Simulation summary

Q: What does revPBE give for SnSiC2 (P63mc)?
A: The conduction-band effective mass is 0.31 m0.

Task: estimate the r2SCAN result for Fe₂Pt₂PdNi₃ (Pmm2, No. 25).
Answer: total magnetic moment per atom 1.3 μ_B/atom

Q: What does PBEsol give for PbRuP₂ (R3m, No. 160) (pressure: 6 GPa)?
A: The relative change in volume ΔV/V0 is -6.522 %.

Q: What does PBEsol give for Ti3GaN4 (Pm-3m) (on the lattice of ScTi3N4)?
A: The mean density of states in a window of roughly ±0.2 eV centred on EF is 0.456 states/eV per atom.